Calculated properties

* clean Rh(111), ordered monolayer of C6H6O (R-OH → RO* + ½ H2, R = phenyl), molecular coverage 3.22 nm⁻², 1 per periodic cell: rev-vdW-DF2 (remark: this kind of calculation missed its lab check; such changes were mostly too negative) change in work function on coating -1.23 eV